Tl4Sr8PdUNb10O40 (P4/m) by r2SCANh -> computed SOC-corrected band gap 2.10 eV, calculated density 6.08 g/cm³, formation energy ΔEcp relative to the most competing phases 37 meV/atom
AlTaO4 (P2/c) by DD-RSH-CAM with spin-orbit coupling -> computed energy band gap 6.54 eV